First-principles data

HSE12 predicts that Ir substituting for Pt (site 3 of 4) in Mg2RuPt9 (P4/mmm) (1 in 18) has a DOS near E$_{F}$ (about ±0.4 eV) of 0.502 states/eV per atom.
r2SCAN+SOC predicts that a neutral zinc vacancy defect in Ga$_{5}$ScZn (P4/mmm) (28-atom simulation cell) has a DOS near E$_{F}$ (about ±0.4 eV) of 0.331 states/eV per atom.